{"compound": "F_O-doped cubic SrTiO3 (Pm-3m) at 1.23% O-site occupancy (6.2×10^20 cm^-3)", "system": "periodically doped with neutral impurities, r2SCAN cell parameters from before doping, excluding SOC", "method": "TASK on r²SCAN geometries", "remark": "the same calculation in HSE06 missed its lab check; forms that distort the whole host were lower", "EF relative to the VB edge [eV]": 2.896, "conduction-electron optical mass m_opt [mₑ]": 0.766, "unscreened plasma frequency [eV]": 1.06}